formula	case	method	remark	result
conversion of adsorbed Hf(NH)F3 to adsorbed Hf(HF)NF2 on the Hf/N-terminated HfN(100) surface	-	r2SCAN+rVV10//rev-vdW-DF2	the same calculation in rev-vdW-DF2 missed its lab check; probably too high; no saddle, and the path may rise further	ΔE_max of the proposed path vs. adsorbed reactant 3.20 eV
reaction Al(C2H5)2(dmap)* → Al(C2H5)2* + dmap* on Al/Cu-terminated η2-CuAl(001) (axes b < c < a)	dmap: 1-dimethylamino-2-propoxide	optB88-vdW//rev-vdW-DF2	the same calculation in rev-vdW-DF2 missed its lab check; no saddle was found on the path	ΔE_max of the proposed path vs. adsorbed reactant 0.88 eV; apparent barrier along the proposed path, referenced to the gas-phase reactant -1.35 eV
reaction Rh(MeCp)(chd)* → Rh(chd)* + (MeCp)* on Rh(211)	chd: 1,3-cyclohexadiene	r2SCAN+rVV10//rev-vdW-DF2	the same calculation in rev-vdW-DF2 missed its lab check; an adsorbate's ring lies on the surface, and has nearly left its metal; no saddle, as the path falls straight to the products; the slab's lower magnetic state isn't used	ΔE_max of the proposed path vs. adsorbed reactant 0.13 eV
MoO2Cl2* dissociation to MoO2Cl* + Cl* on CH3/Mo(321) with 7.2 CH3 species/nm²	A = 1.11 nm²	optB88-vdW//rev-vdW-DF2	the same calculation in rev-vdW-DF2 missed its lab check on clean surfaces' barriers; the layer rearranges into a higher form than its reference, and a lower one may exist; the barrier may be too high, as the path starts above the reactants' lowest state; the search may have missed a lower arrangement of the layer; no saddle was found on the path	ΔE_max of the proposed path vs. adsorbed reactant 0.56 eV
EtCp elimination from Al(N(CH3)2)2(EtCp)* to Al(N(CH3)2)2* + EtCp* on the Al-terminated NiAl(100) slab	-	RPBE//rev-vdW-DF2	an adsorbate's ring lies on the surface, and has nearly left its metal; the barrier may be far too high, as the path may not begin at the reactant's lowest pose; an earlier saddle may be higher; no saddle was found on the path	ΔE_max of the proposed path vs. adsorbed reactant 0.07 eV
the reaction Hf(cyclo[CCHCHCHCH])CpCl2* → HfCpCl2* + cyclo[CCHCHCHCH]* on Si-terminated HfSi(210) (axes b < c < a)	-	optB88-vdW//rev-vdW-DF2	the same calculation in rev-vdW-DF2 missed its lab check; an adsorbate's ring lies on the surface, and has nearly left its metal; no saddle was found on the path	ΔE_max of the proposed path vs. adsorbed reactant 0.55 eV
Ni(CH3CH(CH3)NC(CH3)NC(CH3)CH3)* → Ni* + CH3CH(CH3)NC(CH3)NC(CH3)CH3* on the Al-terminated Ni2Al3(10-11) surface	-	RPBE//rev-vdW-DF2	the barrier may be far too high, as the top wasn't joined to the reactant; no saddle, as the path falls straight to the products	ΔE_max of the proposed path vs. adsorbed reactant 0.57 eV
the reaction Si3H8* → SiH3SiH2SiH2* + H* on Si-terminated TaSi2(10-12) precovered with 6.5 I per nm²	1.53 nm² cell	optB88-vdW//rev-vdW-DF2	the same calculation in rev-vdW-DF2 missed its lab check on clean surfaces' barriers; the surface itself rearranges; an adsorbed state may be short-lived; it may split as it lands; the search may have missed a lower arrangement of the layer; the barrier may be far too high, as the top wasn't joined to the reactant; no saddle, as the path falls straight to the products; further bonds break past the saddle	ΔE_max of the proposed path vs. adsorbed reactant 2.19 eV
Ir(CH2CHCH2)(CO)3* → Ir(CO)3* + CH2CHCH2* on NH/Ir(111) (NH precoverage = 5.6 nm⁻²)	A = 1.61 nm²	optB88-vdW//rev-vdW-DF2	the same calculation in rev-vdW-DF2 missed its lab check on clean surfaces' barriers; a bond is so stretched that an adsorbate may be little more than its pieces; a ligand is bound by another atom than usual; the layer rearranges into a higher form than its reference, and a lower one may exist; an adsorbed state may be short-lived; the layer has a lower arrangement that the search missed; the barrier may be far too high, as the path may not begin at the reactant's lowest pose; the search may have missed a lower arrangement of the layer; the barrier may be far too high, as the top wasn't joined to the reactant; no saddle, as the path falls straight to the products	ΔE_max of the proposed path vs. adsorbed reactant 1.00 eV
the reaction Ni(acac)* → Ni* + acac* on Ni/Si-terminated NiSi(010) (axes b < a < c)	acac: acetylacetonate	RPBE//rev-vdW-DF2	the surface itself rearranges; no saddle was found on the path	ΔE_max of the proposed path vs. adsorbed reactant 0.57 eV
reaction Co(tmeda)Cl* → CoCl* + tmeda* on Co(0001)	tmeda: tetramethylethylenediamine	r2SCAN+rVV10//rev-vdW-DF2	the same calculation in rev-vdW-DF2 missed its lab check; a pose with a barely broken bond is lower; no saddle, and the path may rise further	ΔE_max of the proposed path vs. adsorbed reactant 1.05 eV
splitting of chemisorbed SiH3I into adsorbed SiH2I and a hydrogen adatom on Si-terminated Mo5Si3(110)	-	rev-vdW-DF2	this method missed its lab check; it probably has a faster way to split; no saddle, as the path falls straight to the products	ΔE_max of the proposed path vs. adsorbed reactant 0.16 eV; apparent barrier along the proposed path, referenced to the gas-phase reactant -1.25 eV